Relaxed structures from a DFT study of interstitial H in amorphous In-Mg oxide (In:Mg = 5:1)

They can include metastable forms and reference structures, such as a clean host or a free molecule. Learned potentials proposed many of the starting structures, and made any amorphous part.

A periodic cell (HIn50Mg10O85, charge +1), relaxed in r2SCAN:
146
Lattice="12.3661 0 0 0 12.3661 0 0 0 12.3661" pbc="T T T"
In 11.59 4.084 0.097
In 6.724 11.27 0.163
O 4.299 3.054 0.409
In 5.01 5.252 0.505
O 11.722 6.144 0.501
O 11.218 12.084 0.649
O 9.635 3.464 0.79
O 2.057 1.184 0.868
Mg 9.41 1.187 1.111
In 10.96 8.023 1.09
In 2.316 3.304 1.186
In 1.696 9.421 1.238
O 8.608 11.557 1.157
O 3.746 8.673 1.285
O 6.724 4.203 1.367
In 5.884 2.145 1.726
O 1.549 7.019 1.711
Mg 6.919 7.968 1.71
O 8.966 8.34 1.803
O 6.495 9.889 1.763
O 0.3 3.732 1.887
O 4.622 0.34 2.033
O 3.416 4.993 2.069
O 12.102 9.627 2.115
O 5.585 6.633 2.214
In 4.574 10.397 2.24
O 7.843 1.723 2.359
In 3.461 7.1 2.647
O 2.537 10.837 2.58
In 0.208 5.696 2.707
In 11.54 11.607 2.651
In 2.62 0.574 2.889
In 8.217 10.282 2.851
O 10.383 1.608 2.96
In 9.328 3.562 2.972
O 11.304 7.25 3.147
O 8.541 5.501 3.211
O 2.335 2.626 3.284
In 6.496 5.195 3.367
O 0.534 0.5 3.489
In 12.312 2.511 3.566
O 5.391 3.333 3.636
O 2.057 8.375 3.831
O 9.872 11.174 3.817
In 9.303 7.338 3.878
O 11.173 4.341 4.018
O 7.561 8.567 4.035
Mg 0.063 8.811 3.989
In 3.371 4.229 4.109
In 8.635 0.789 4.154
H 10.347 9.755 4.274
O 7.111 11.581 4.343
O 4.726 10.118 4.36
O 1.485 5.33 4.463
O 4.045 6.336 4.629
Mg 2.624 10.191 4.558
O 8.362 2.959 4.833
O 10.505 8.992 4.893
O 3.008 12.315 4.906
O 0.631 10.538 5.045
In 5.038 12.089 5.227
Mg 1.063 0.234 5.411
O 6.705 5.215 5.536
In 2.284 7.229 5.531
In 6.509 9.646 5.512
O 0.538 2.414 5.622
In 6.165 3.097 5.624
In 12.276 4.843 5.815
O 9.485 0.293 6.048
O 9.29 6.784 6.003
Mg 9.833 10.696 5.994
O 4.161 3.965 6.128
In 8.802 4.646 6.236
O 0.195 7.149 6.155
O 6.173 1.147 6.26
O 2.667 9.228 6.379
In 4.971 6.084 6.535
Mg 10.822 7.982 6.614
O 5.872 8.068 6.869
O 8.214 9.769 6.874
O 10.686 4.066 7.019
In 0.897 10.19 7.129
O 5.344 10.973 7.106
O 0.402 0.007 7.276
In 8.315 1.292 7.342
In 11.757 2.195 7.301
O 7.573 3.21 7.366
O 11.075 9.938 7.421
In 2.744 3.247 7.492
O 3.079 6.805 7.506
In 7.842 7.548 7.451
O 3.479 1.321 7.643
O 1.118 4.737 7.561
In 4.111 9.417 7.878
Mg 5.315 0.649 8.033
O 8.281 5.612 8.23
In 0.889 6.871 8.182
O 10.288 1.311 8.501
O 5.479 5.746 8.52
O 11.067 7.091 8.528
O 2.619 10.823 8.624
Mg 11.346 11.903 8.618
O 0.963 2.35 8.712
O 7.34 0.092 8.793
In 2.014 0.465 8.89
O 0.674 8.905 8.9
In 8.117 10.504 8.896
In 6.8 4.25 9.079
O 8.622 8.411 9.209
O 5.828 2.23 9.311
O 3.248 4.074 9.439
In 9.953 5.601 9.44
In 10.961 8.981 9.496
In 3.755 6.301 9.591
O 10.069 10.921 9.688
O 3.87 8.568 9.842
In 1.077 4.09 9.856
O 1.551 6.192 9.976
O 0.389 11.913 10.023
O 11.276 4.239 10.211
O 8.444 3.267 10.293
In 10.348 2.232 10.371
In 1.95 9.816 10.362
In 7.334 1.377 10.528
O 3.245 1.073 10.568
In 4.38 2.84 10.686
O 7.771 10.315 11.011
O 6.051 4.443 11.089
O 8.953 6.096 11.226
In 8.235 8.104 11.279
O 9.143 0.844 11.45
O 11.956 2.143 11.631
O 10.284 8.919 11.601
O 3.771 6.499 11.722
Mg 4.662 8.502 11.815
O 1.041 8.551 11.79
In 9.776 11.089 11.78
O 1.418 4.336 11.918
In 0.576 0.329 11.954
O 6.111 0.927 12.147
In 8.033 4.45 12.106
In 1.526 6.513 12.066
O 4.787 10.642 12.148
O 2.014 11.055 12.103
O 6.468 7.714 12.162
In 3.716 0.055 12.294

A periodic cell (HIn50Mg10O85, charge +1), relaxed in HSE06:
146
Lattice="12.3661 0 0 0 12.3661 0 0 0 12.3661" pbc="T T T"
In 11.586 4.091 0.11
In 6.718 11.254 0.156
O 4.295 3.053 0.398
In 5.002 5.228 0.505
O 11.726 6.152 0.497
O 11.223 12.055 0.647
O 9.629 3.502 0.807
O 2.049 1.183 0.859
Mg 9.384 1.18 1.12
In 10.941 8.011 1.096
O 8.602 11.54 1.145
In 2.315 3.299 1.186
In 1.712 9.422 1.228
O 3.753 8.669 1.308
O 6.716 4.193 1.356
In 5.883 2.133 1.716
O 1.564 6.991 1.713
Mg 6.911 7.979 1.695
O 8.964 8.332 1.817
O 6.49 9.902 1.775
O 0.308 3.737 1.889
O 4.601 0.345 2.008
O 3.427 4.982 2.069
O 12.117 9.608 2.096
O 5.596 6.622 2.204
In 4.574 10.399 2.253
O 7.827 1.709 2.365
In 3.464 7.088 2.649
O 2.542 10.833 2.572
In 11.544 11.579 2.64
In 0.215 5.695 2.71
In 2.612 0.57 2.885
In 8.208 10.293 2.857
O 10.364 1.626 2.959
In 9.338 3.57 2.985
O 11.298 7.239 3.144
O 8.538 5.496 3.234
O 2.342 2.62 3.272
In 6.5 5.183 3.352
O 0.523 0.49 3.463
In 12.3 2.501 3.554
O 5.395 3.339 3.631
O 2.059 8.363 3.842
O 9.879 11.168 3.8
In 9.296 7.341 3.877
O 11.19 4.338 4.006
Mg 0.068 8.807 3.972
In 3.369 4.222 4.106
O 7.58 8.595 4.052
In 8.63 0.791 4.152
H 10.348 9.751 4.276
O 4.73 10.132 4.37
O 7.112 11.583 4.35
O 1.485 5.325 4.461
O 4.034 6.333 4.63
Mg 2.616 10.187 4.56
O 8.36 2.961 4.834
O 10.509 8.987 4.885
O 3.004 12.317 4.896
O 0.632 10.529 5.044
In 5.022 12.084 5.251
Mg 1.046 0.23 5.402
O 6.696 5.203 5.527
In 2.283 7.227 5.537
In 6.511 9.65 5.518
O 0.5 2.369 5.602
In 6.164 3.1 5.612
In 12.28 4.848 5.803
O 9.45 0.279 6.044
O 9.281 6.787 6.006
Mg 9.821 10.688 5.999
O 4.152 3.959 6.116
In 8.792 4.647 6.245
O 0.201 7.125 6.173
O 6.144 1.16 6.254
O 2.655 9.228 6.397
In 4.976 6.084 6.525
Mg 10.83 7.971 6.605
O 5.896 8.054 6.859
O 8.203 9.781 6.889
O 10.689 4.069 6.977
In 0.884 10.193 7.129
O 5.335 10.971 7.111
In 8.323 1.305 7.34
In 11.778 2.233 7.312
O 0.416 12.353 7.281
O 7.572 3.209 7.367
O 11.072 9.911 7.409
In 2.766 3.269 7.514
O 3.07 6.786 7.497
In 7.855 7.556 7.451
O 1.115 4.718 7.552
O 3.476 1.341 7.667
In 4.096 9.444 7.883
Mg 5.317 0.689 8.037
O 8.287 5.616 8.241
In 0.887 6.867 8.189
O 10.305 1.345 8.494
O 5.456 5.71 8.504
O 11.068 7.089 8.544
O 2.61 10.827 8.646
Mg 11.361 11.943 8.635
O 0.968 2.359 8.722
O 7.364 0.109 8.789
In 2.02 0.472 8.9
O 0.667 8.911 8.905
In 8.135 10.523 8.893
In 6.804 4.252 9.084
O 8.621 8.424 9.204
O 5.841 2.237 9.329
O 3.243 4.067 9.46
In 9.948 5.62 9.464
In 10.955 8.989 9.476
In 3.758 6.3 9.584
O 10.087 10.925 9.682
O 3.876 8.565 9.825
In 1.073 4.094 9.861
O 1.559 6.185 9.971
O 0.386 11.986 10.03
O 11.268 4.246 10.211
O 8.441 3.26 10.309
In 10.346 2.241 10.375
In 1.97 9.794 10.359
In 7.343 1.374 10.534
O 3.283 1.055 10.567
In 4.383 2.83 10.685
O 7.78 10.338 10.996
O 6.061 4.45 11.089
O 8.933 6.104 11.228
In 8.241 8.119 11.263
O 9.154 0.847 11.449
O 10.282 8.922 11.598
O 11.922 2.153 11.659
O 3.787 6.487 11.712
O 1.115 8.531 11.789
Mg 4.66 8.498 11.825
In 9.773 11.094 11.775
O 1.411 4.334 11.92
In 0.559 0.343 11.963
In 8.029 4.451 12.107
In 1.541 6.5 12.07
O 1.995 11.052 12.087
O 6.144 0.916 12.152
O 6.483 7.77 12.15
O 4.78 10.64 12.159
In 3.693 0.034 12.294

A periodic cell (HIn50Mg10O85, charge +1), relaxed in r2SCAN:
146
Lattice="12.3661 0 0 0 12.3661 0 0 0 12.3661" pbc="T T T"
In 11.567 4.085 0.09
In 6.745 11.275 0.173
O 4.285 3.081 0.428
In 4.986 5.287 0.529
O 11.713 6.155 0.486
O 11.262 12.062 0.599
O 9.613 3.481 0.78
O 2.042 1.175 0.867
Mg 9.373 1.228 1.094
O 8.621 11.58 1.148
In 2.289 3.302 1.171
In 10.881 7.976 1.218
In 1.617 9.426 1.234
O 3.686 8.693 1.251
O 6.706 4.245 1.373
O 1.499 7.151 1.638
In 5.861 2.176 1.729
Mg 6.899 7.969 1.824
O 6.49 9.91 1.77
O 0.286 3.752 1.88
O 8.923 8.354 1.881
O 4.601 0.35 2.034
O 3.312 5.046 2.054
O 12.063 9.636 2.133
In 4.553 10.398 2.212
O 7.806 1.733 2.334
O 5.523 6.635 2.257
O 2.506 10.83 2.574
In 11.48 11.62 2.619
In 0.233 5.713 2.7
In 3.411 7.142 2.655
In 8.248 10.26 2.845
In 2.587 0.564 2.89
O 10.375 1.689 2.905
In 9.35 3.638 2.974
O 8.556 5.577 3.245
O 11.305 7.215 3.18
O 2.318 2.627 3.272
In 6.52 5.224 3.391
O 0.5 0.477 3.494
In 12.299 2.511 3.564
O 5.37 3.373 3.626
O 9.791 11.335 3.741
O 1.965 8.373 3.848
O 11.184 4.345 4.026
In 9.319 7.422 4.024
O 7.47 8.527 4.023
In 8.62 0.827 4.107
In 3.35 4.247 4.089
Mg 12.259 8.866 4.064
O 4.705 10.105 4.315
O 7.115 11.548 4.368
O 1.46 5.346 4.465
Mg 2.621 10.173 4.53
O 3.992 6.354 4.631
O 8.334 3.006 4.795
O 3.008 12.309 4.903
O 10.449 8.963 4.96
O 0.656 10.536 5.179
In 5.057 12.073 5.168
Mg 1.073 0.27 5.416
In 2.241 7.243 5.541
In 6.496 9.63 5.505
O 0.543 2.371 5.619
In 6.156 3.098 5.615
O 6.682 5.219 5.567
Mg 9.645 10.646 5.69
In 12.242 4.877 5.822
O 9.463 0.298 5.988
O 4.135 3.967 6.109
O 9.27 6.732 6.117
O 6.155 1.145 6.232
O 0.142 7.136 6.22
In 8.805 4.611 6.27
H 11.648 10.387 6.287
O 2.824 9.214 6.361
In 4.921 6.059 6.524
Mg 10.761 8.076 6.699
O 5.81 8.053 6.855
O 8.243 9.686 6.862
O 10.697 4.024 7.009
O 5.39 10.968 7.049
O 11.167 10.23 7.144
In 1.256 10.31 7.214
O 0.55 0.022 7.323
In 8.312 1.23 7.325
In 11.762 2.179 7.301
O 7.576 3.16 7.362
In 2.728 3.27 7.489
O 3.062 6.787 7.525
In 7.746 7.455 7.475
O 1.102 4.742 7.564
O 3.501 1.363 7.663
In 4.267 9.368 7.878
Mg 5.316 0.612 7.995
In 0.896 6.89 8.176
O 8.308 5.543 8.29
O 10.328 1.23 8.499
O 5.494 5.728 8.502
Mg 11.405 11.807 8.572
O 0.954 2.367 8.725
O 11.091 7.294 8.732
O 2.849 10.897 8.652
O 7.418 0.002 8.79
O 0.836 8.989 8.815
In 2.057 0.524 8.922
In 8.263 10.396 8.887
In 6.808 4.206 9.077
O 5.832 2.173 9.315
O 8.25 8.322 9.261
O 3.239 4.082 9.452
In 9.947 5.733 9.513
In 3.768 6.27 9.596
O 10.279 10.647 9.691
In 1.051 4.102 9.856
O 3.92 8.562 9.858
O 1.529 6.217 9.974
O 0.48 11.847 10.011
In 11.498 8.887 10.105
O 11.242 4.282 10.204
In 10.343 2.254 10.326
O 8.409 3.226 10.321
In 2.147 9.863 10.356
In 7.346 1.307 10.507
O 3.213 1.116 10.626
In 4.404 2.852 10.692
O 7.842 10.354 11.025
O 6.009 4.453 11.077
O 8.939 6.118 11.302
In 8.174 8.114 11.325
O 9.182 0.824 11.412
O 11.969 2.157 11.577
O 0.828 8.616 11.586
O 3.735 6.514 11.719
Mg 4.685 8.491 11.844
O 10.215 8.884 11.776
In 9.785 11.094 11.767
In 0.598 0.336 11.92
O 1.396 4.357 11.912
In 1.478 6.532 12.041
O 6.102 0.932 12.142
In 8 4.447 12.101
O 4.807 10.646 12.117
O 2.055 11.014 12.125
In 3.746 0.07 12.316
O 6.443 7.688 12.261

A periodic cell (HIn50Mg10O85, charge +1), relaxed in HSE06:
146
Lattice="12.3661 0 0 0 12.3661 0 0 0 12.3661" pbc="T T T"
In 11.56 4.085 0.106
In 6.743 11.264 0.168
O 4.278 3.08 0.419
In 4.972 5.264 0.529
O 11.712 6.156 0.49
O 11.278 12.011 0.595
O 9.602 3.516 0.8
O 2.031 1.169 0.852
Mg 9.33 1.233 1.107
O 8.615 11.571 1.142
In 2.285 3.294 1.17
In 10.871 7.97 1.223
In 1.626 9.419 1.226
O 3.689 8.69 1.267
O 6.694 4.237 1.357
O 1.513 7.136 1.631
In 5.853 2.165 1.719
Mg 6.898 7.98 1.812
O 6.485 9.922 1.78
O 0.292 3.756 1.886
O 8.928 8.359 1.905
O 4.576 0.352 2.005
O 3.318 5.037 2.055
O 12.078 9.618 2.126
O 5.532 6.627 2.246
In 4.553 10.399 2.222
O 7.776 1.711 2.346
O 2.512 10.824 2.564
In 11.478 11.591 2.609
In 0.241 5.716 2.701
In 3.414 7.13 2.654
In 2.575 0.557 2.881
O 10.353 1.711 2.903
In 8.235 10.272 2.851
In 9.367 3.659 2.992
O 11.303 7.207 3.176
O 2.323 2.62 3.257
O 8.55 5.581 3.258
In 6.523 5.215 3.374
O 0.485 0.466 3.47
In 12.286 2.499 3.556
O 5.372 3.381 3.62
O 9.79 11.337 3.728
O 1.973 8.359 3.855
O 11.202 4.345 4.02
In 9.315 7.434 4.022
O 7.486 8.559 4.043
In 8.614 0.83 4.103
In 3.347 4.239 4.084
Mg 12.265 8.859 4.058
O 4.708 10.12 4.321
O 7.107 11.554 4.375
O 1.46 5.343 4.462
Mg 2.62 10.168 4.529
O 3.984 6.35 4.631
O 8.333 3.022 4.792
O 3.007 12.315 4.887
O 10.458 8.958 4.96
O 0.662 10.524 5.186
In 5.044 12.073 5.186
Mg 1.06 0.26 5.408
In 2.248 7.241 5.544
In 6.5 9.646 5.513
O 0.499 2.328 5.6
In 6.157 3.106 5.599
O 6.67 5.213 5.555
Mg 9.642 10.645 5.685
In 12.248 4.885 5.813
O 9.426 0.296 5.978
O 4.127 3.965 6.098
O 9.258 6.739 6.119
O 6.127 1.164 6.224
O 0.152 7.119 6.238
In 8.795 4.619 6.278
H 11.653 10.391 6.289
O 2.825 9.208 6.376
In 4.927 6.06 6.515
Mg 10.774 8.076 6.691
O 5.823 8.053 6.863
O 8.241 9.703 6.872
O 10.7 4.037 6.979
O 11.165 10.242 7.137
O 5.386 10.973 7.054
In 1.263 10.31 7.217
O 0.578 0.005 7.327
In 8.319 1.243 7.325
In 11.783 2.219 7.315
O 7.58 3.162 7.36
In 2.756 3.294 7.514
O 3.053 6.765 7.517
In 7.762 7.477 7.473
O 1.102 4.722 7.555
O 3.497 1.386 7.685
In 4.268 9.383 7.879
Mg 5.313 0.655 7.993
In 0.9 6.884 8.183
O 8.306 5.554 8.295
O 10.35 1.257 8.491
O 5.468 5.69 8.489
Mg 11.422 11.82 8.575
O 0.96 2.373 8.739
O 2.84 10.889 8.664
O 7.455 0.019 8.79
O 11.095 7.285 8.753
O 0.824 8.989 8.814
In 2.064 0.525 8.927
In 8.286 10.413 8.888
In 6.814 4.207 9.079
O 5.848 2.178 9.325
O 8.243 8.345 9.254
O 3.235 4.075 9.475
In 9.945 5.729 9.52
In 3.772 6.265 9.593
O 10.297 10.649 9.699
O 3.92 8.559 9.847
In 1.048 4.101 9.866
O 1.535 6.205 9.972
O 0.482 11.897 10.016
In 11.497 8.883 10.11
O 11.238 4.28 10.206
In 10.341 2.251 10.332
O 8.41 3.22 10.331
In 2.153 9.841 10.35
In 7.355 1.305 10.511
O 3.255 1.095 10.62
In 4.413 2.84 10.691
O 7.852 10.372 11.018
O 6.016 4.448 11.074
O 8.917 6.117 11.286
In 8.179 8.121 11.303
O 9.188 0.83 11.42
O 11.933 2.157 11.609
O 0.839 8.601 11.575
O 3.745 6.503 11.712
O 10.213 8.878 11.776
In 9.78 11.099 11.77
In 0.581 0.34 11.925
O 1.384 4.355 11.917
Mg 4.689 8.49 11.854
In 1.476 6.524 12.04
O 6.134 0.923 12.143
In 7.997 4.448 12.1
O 4.807 10.643 12.128
O 2.046 10.994 12.108
In 3.724 0.045 12.311
O 6.461 7.736 12.253

A periodic cell (HIn50Mg10O85, charge +1), relaxed in r2SCAN:
146
Lattice="12.3661 0 0 0 12.3661 0 0 0 12.3661" pbc="T T T"
In 11.59 4.08 0.091
In 6.759 11.271 0.167
O 4.313 3.046 0.444
In 5.017 5.289 0.521
O 11.747 6.145 0.465
O 11.231 12.124 0.599
O 9.63 3.478 0.792
O 2.082 1.192 0.872
Mg 9.383 1.224 1.1
In 10.932 8.01 1.075
O 8.643 11.562 1.143
In 2.319 3.325 1.183
In 1.627 9.351 1.19
O 3.71 8.769 1.337
O 6.734 4.244 1.382
In 5.894 2.181 1.722
O 1.564 7.065 1.681
Mg 6.942 7.972 1.75
O 8.963 8.366 1.773
O 6.542 9.903 1.766
O 0.304 3.746 1.88
O 4.572 0.24 2.049
O 3.401 5.026 2.062
O 12.075 9.675 2.091
O 5.566 6.66 2.23
In 4.631 10.409 2.253
O 7.817 1.708 2.353
O 2.294 10.845 2.648
In 11.438 11.663 2.607
In 0.231 5.712 2.698
In 3.455 7.136 2.669
In 2.636 0.657 2.897
O 10.381 1.659 2.924
In 8.293 10.247 2.85
In 9.345 3.618 2.984
O 11.316 7.249 3.081
O 8.566 5.566 3.227
H 1.511 10.858 3.244
O 2.332 2.669 3.289
O 0.532 0.489 3.449
In 6.524 5.238 3.384
In 12.298 2.514 3.556
O 5.395 3.349 3.621
O 9.803 11.32 3.788
O 2.031 8.378 3.86
O 11.19 4.354 4.015
In 9.358 7.417 3.954
O 7.52 8.543 3.999
Mg 12.279 8.873 4.001
In 3.39 4.259 4.106
In 8.621 0.792 4.152
O 4.7 10.09 4.33
O 7.062 11.568 4.338
O 1.486 5.324 4.455
O 4.04 6.35 4.636
Mg 2.722 10.1 4.7
O 8.357 2.977 4.817
O 10.504 8.932 4.93
O 3.04 12.307 4.867
O 0.722 10.567 5
In 5.076 12.097 5.196
Mg 1.079 0.25 5.397
O 6.692 5.215 5.547
In 2.251 7.194 5.537
In 6.531 9.64 5.504
O 0.538 2.364 5.599
In 6.172 3.104 5.617
In 12.268 4.848 5.818
Mg 9.904 10.604 5.801
O 9.48 0.256 6.042
O 4.168 3.965 6.121
O 9.261 6.733 6.052
O 0.189 7.086 6.189
O 6.18 1.158 6.253
In 8.8 4.636 6.265
O 2.667 9.178 6.447
In 4.964 6.087 6.546
Mg 10.811 7.969 6.601
O 5.86 8.074 6.878
O 8.228 9.737 6.859
O 10.692 4.034 7
In 0.897 10.184 7.12
O 5.345 10.965 7.061
In 8.335 1.274 7.333
In 11.77 2.192 7.292
O 0.446 12.355 7.268
O 7.58 3.194 7.373
O 11.11 9.969 7.417
In 2.761 3.255 7.497
O 3.068 6.747 7.505
In 7.837 7.54 7.469
O 3.492 1.326 7.632
O 1.113 4.694 7.561
In 4.151 9.413 7.904
Mg 5.327 0.653 8.016
In 0.887 6.855 8.196
O 8.274 5.602 8.275
O 10.307 1.302 8.496
O 5.481 5.743 8.53
O 11.072 7.096 8.547
O 2.677 10.833 8.636
Mg 11.353 11.879 8.575
O 0.964 2.324 8.716
O 7.335 0.088 8.786
In 2.03 0.459 8.872
O 0.697 8.899 8.884
In 8.147 10.505 8.858
In 6.797 4.241 9.088
O 8.624 8.409 9.22
O 5.817 2.224 9.326
O 3.251 4.067 9.45
In 9.942 5.641 9.484
In 10.981 8.992 9.489
In 3.759 6.301 9.601
O 10.081 10.929 9.677
O 3.889 8.56 9.848
In 1.071 4.061 9.854
O 1.559 6.164 9.971
O 0.424 11.856 10.017
O 11.265 4.249 10.211
O 8.429 3.272 10.31
In 1.938 9.849 10.347
In 10.343 2.242 10.356
In 7.325 1.369 10.527
O 3.22 1.088 10.581
In 4.379 2.848 10.707
O 7.776 10.332 10.989
O 6.03 4.447 11.105
O 8.953 6.126 11.271
In 8.224 8.137 11.296
O 9.135 0.861 11.442
O 11.985 2.154 11.585
O 10.292 8.931 11.59
O 3.764 6.53 11.742
O 1.025 8.538 11.723
Mg 4.662 8.523 11.826
In 9.791 11.103 11.76
In 0.605 0.339 11.934
O 1.432 4.327 11.911
In 1.514 6.502 12.045
In 8.029 4.467 12.111
O 2.032 11.038 12.145
O 6.095 0.926 12.166
O 6.46 7.724 12.191
O 4.814 10.641 12.16
In 3.736 0.047 12.275

A periodic cell (HIn50Mg10O85, charge +1), relaxed in HSE06:
146
Lattice="12.3661 0 0 0 12.3661 0 0 0 12.3661" pbc="T T T"
In 11.584 4.102 0.115
In 6.736 11.234 0.119
O 11.767 6.17 0.436
O 4.316 3.061 0.456
In 4.997 5.25 0.524
O 11.209 12.12 0.616
O 9.627 3.533 0.793
O 2.071 1.225 0.913
Mg 9.371 1.184 1.115
In 10.911 7.999 1.06
O 8.614 11.534 1.091
In 2.312 3.322 1.22
In 1.65 9.346 1.209
O 6.738 4.235 1.352
O 3.723 8.765 1.354
In 5.898 2.165 1.706
O 1.582 7.069 1.678
Mg 6.927 7.983 1.714
O 6.521 9.911 1.749
O 8.963 8.349 1.78
O 0.289 3.749 1.909
O 4.529 0.23 2.034
O 3.388 5.019 2.084
O 12.072 9.634 2.056
O 5.575 6.639 2.201
O 7.803 1.684 2.35
In 4.622 10.416 2.258
In 11.457 11.611 2.608
In 0.261 5.715 2.676
In 3.469 7.131 2.668
O 2.283 10.826 2.684
In 8.258 10.263 2.827
In 2.607 0.645 2.923
O 10.357 1.687 2.929
In 9.356 3.612 2.989
O 11.309 7.209 3.066
O 2.311 2.664 3.329
In 6.525 5.213 3.346
O 8.562 5.542 3.256
H 1.515 10.821 3.299
O 0.511 0.473 3.437
In 12.276 2.496 3.603
O 5.394 3.348 3.595
O 9.787 11.318 3.742
In 9.331 7.424 3.913
O 2.052 8.368 3.893
O 11.196 4.345 4.04
O 7.516 8.57 3.982
Mg 12.264 8.841 3.955
In 8.603 0.781 4.147
In 3.378 4.256 4.112
O 4.69 10.088 4.33
O 7.039 11.561 4.316
O 1.472 5.361 4.457
O 4.038 6.343 4.626
Mg 2.726 10.102 4.738
O 8.358 2.968 4.816
O 10.491 8.912 4.883
O 0.681 10.531 4.93
O 3.026 12.291 4.881
In 5.064 12.087 5.206
Mg 1.036 0.221 5.438
O 6.672 5.183 5.508
In 6.501 9.623 5.49
O 0.409 2.171 5.632
In 6.168 3.088 5.582
In 2.273 7.205 5.552
In 12.208 5.013 5.772
Mg 9.834 10.567 5.764
O 9.406 0.192 6.028
O 9.22 6.755 6.03
O 4.157 3.946 6.095
O 6.157 1.165 6.221
In 8.74 4.67 6.234
O 0.198 7.134 6.231
In 4.968 6.072 6.515
O 2.647 9.235 6.54
Mg 10.766 7.957 6.569
O 5.876 8.027 6.836
O 8.187 9.736 6.846
O 10.65 4.235 7.007
In 0.753 10.069 7.009
O 5.35 10.953 7.048
In 8.42 1.32 7.327
O 0.631 12.139 7.348
In 11.862 2.554 7.399
O 7.593 3.193 7.363
O 11.028 9.867 7.359
In 2.807 3.269 7.526
O 1.016 4.521 7.497
O 2.982 6.639 7.464
In 7.829 7.564 7.461
O 3.532 1.351 7.663
Mg 5.374 0.678 8.002
In 4.158 9.48 7.998
In 0.884 6.88 8.236
O 8.247 5.628 8.275
O 10.417 1.417 8.452
O 5.429 5.619 8.463
O 11.09 7.092 8.557
Mg 11.458 12.005 8.614
O 7.403 0.137 8.758
O 0.997 2.263 8.814
In 8.191 10.553 8.811
In 2.122 0.421 8.883
O 0.686 8.962 8.885
O 3.012 10.902 9.049
In 6.806 4.223 9.078
O 8.656 8.447 9.185
O 5.831 2.215 9.35
In 9.949 5.622 9.437
In 10.934 9.009 9.431
O 3.247 4.053 9.475
In 3.795 6.276 9.586
O 10.133 10.986 9.63
O 4.123 8.383 9.765
In 1.106 4.011 9.93
O 1.562 6.116 9.957
O 0.472 11.864 10.091
O 11.276 4.242 10.183
O 8.428 3.267 10.31
In 10.34 2.262 10.366
In 1.765 10.017 10.411
In 7.338 1.362 10.532
O 3.18 1.149 10.655
In 4.4 2.84 10.723
O 7.796 10.369 10.927
O 6.034 4.456 11.089
O 8.95 6.13 11.217
In 8.234 8.147 11.238
O 9.157 0.872 11.43
O 11.965 2.184 11.609
O 10.288 8.951 11.563
O 3.767 6.491 11.744
O 1.122 8.548 11.719
In 9.79 11.116 11.729
Mg 4.671 8.506 11.772
In 0.588 0.397 12.002
O 1.429 4.342 11.958
In 1.546 6.512 12.034
In 8.03 4.489 12.091
O 6.117 0.911 12.16
O 6.494 7.782 12.159
O 4.785 10.639 12.152
In 3.704 0.032 12.281
O 1.969 11.087 12.258
